Simulation summary

With vdW-DF-cx, we obtain for silicon at the nitrogen position (Si_N) (site 6 of 6) in trigonal Ga5AlN6 (gallium aluminum nitride) (P3m1) (Si doping level: 16.7%) a calculated highest occupied to lowest unoccupied eigenvalue gap of 0.000 eV.
With LDA, we obtain for Zr2CoNi3Si4 (C222) a calculated Eg of 0.00 eV.
Calculations on a (111)-oriented surface of antifluorite diiridium phosphide (slab thickness = 9.7 Å) with PBE yield a vacuum work function of 4.95 eV.
Calculations on rock-salt tin monosulfide with PBEsol yield an aggregate compressional wave velocity VP of 4.477 km s⁻¹, a vt (polycrystal) of 2.465 km s⁻¹ and a θD from elastic constants of 285.6 K. When SnS (Pnma) is measured, the longitudinal speed of sound is 3715 m/s (ultrasonic pulse echo) and the transverse speed of sound is 1701 m/s (ultrasonic pulse echo). When SnS (orthorhombic, Pnma) is measured, the Debye temperature is 270 K (80 K).
With rev-vdW-DF2, we obtain for bismuth at the tellurium position (Bi_Te) in hexagonal HfWSe2Te2 (P-6m2) (1 in every 8 substituted) (remark: doubtful: the cells may differ in a second way, such as a distortion that only some of them made, so their differences needn't come from the stated change) a DOS within ~0.4 eV of EF of 0.449 states/eV per atom.
Calculations on a neutral vacancy on the titanium sublattice (V_Ti) (next to 4 C and 2 N) in tetragonal Ti3CN2 (I4/mmm) (supercell size: 30 atoms, reference: pure elements) with SevenNet-l3i5 (machine-learned potential) yield a formation energy E_f of 5.54 eV.
With EAM (force field), we obtain for a (001)-oriented surface of monoclinic titanium aluminide (C2/m) (slab thickness = 13.0 Å) a γ_surf of 1.19 J m⁻².
Calculations on nitrogen at the oxygen position (N_O) (site 6 of 8) in triclinic silica (P1) (1 in every 16 substituted) with HSE06@PBE yield a calculated widest band gap in the vicinity of the Fermi level of 3.323 eV, a calculated highest occupied to lowest unoccupied eigenvalue gap of 3.207 eV, a total spin moment per cell of 1 Bohr magnetons and a largest single-site spin moment (m_max) of 0.284 Bohr magnetons. Experimentally, undoped SiO2 (phase not stated) has a band gap of 9.0 eV (indirect).
With r2SCAN0, we obtain for a neutral titanium interstitial (Ti_i) in orthorhombic Ba2SnTiO6 (barium tin titanium oxide) (Amm2) (periodic cell with 30 atoms) (remark: doubtful) a calculated widest band gap in the vicinity of the Fermi level of 2.148 eV.
Calculations on the (100) surface of PtNiGeSi (Pmn21) (3.6 Å film) with PBE (remark: doubtful: it includes the strain energy of another functional's geometry) yield a γ_surf of 1.06 J m⁻².
Calculations on arsenic at the sulfur position (As_S) in a sheet of SnTiSSe3 (1 in every 6 substituted) with PBEsol yield a vacuum work function of 5.41 eV.
With r2SCAN, we obtain for wurtzite magnesium sulfide an a of 4.022 angstrom, a lattice parameter c of 6.444 angstrom, a ρ_calc of 2.073 g/cm³, an average nearest-neighbor distance of 2.446 angstrom and a separation of the closest pair of atoms of 2.446 angstrom. Measurements on MgS (Fm-3m) find a density of 2.68 g/cm³ (pycnometry).
Calculations on a (11-20)-oriented surface of rhombohedral HgZnS2 (mercury zinc sulfide) (R3m) (slab thickness = 7.9 Å) with r2SCAN yield an average nearest-neighbor distance of 2.341 angstrom, a film thickness measured between the outermost atomic centers of 6.724 angstrom and a separation of the closest pair of atoms of 2.270 angstrom.
Calculations on MnP-type PdGe (Pnma) with r2SCAN yield a DOS within ~0.2 eV of EF of 0.273 states/eV per atom.
Calculations on a (010)-oriented surface of monoclinic Ni3Te2 (nickel telluride) (P21/m) (slab thickness = 7.5 Å) with PBEsol yield a calculated Eg of 0.00 eV.
With PBEsol, we obtain for the (110) surface of Ta2V3CN4 (I4/mmm) (6.3 Å film) a calculated Eg of 0.00 eV.